Calculations on an O atom (bonded to 1 In and 3 Zn; 2.79 Å from the defect) at interstitial H (charge -1; as H on metal; nearest metals Zn at 1.7 Å, In at 2.0 Å, Zn at 2.8 Å, In at 3.3 Å and Zn at 3.4 Å) in amorphous oxide with a metal composition of In:Ga:Zn = 1:1:4 with LAK on r2SCAN geometries (remark: such values missed their lab check; a learned potential made the glass; usually not the lowest form at this charge; the sign means little, as η is near 1) yield a ¹⁷O quadrupole coupling C_Q (eQV_zz/h) of 1.75 MHz. Calculations on hydrogen interstitial (H_i) in a-In-Al-Zn-O with In:Al:Zn = 3:1:2 (sample mean) with HSE06 (relaxed in HSE06) (remark: a learned potential made the glass; not checked against measurements; the RPA puts such levels lower in energy) yield a (+1/-1) transition level below the conduction band minimum (most stable site for each charge state, hydride only for charge -1) of -0.90 eV.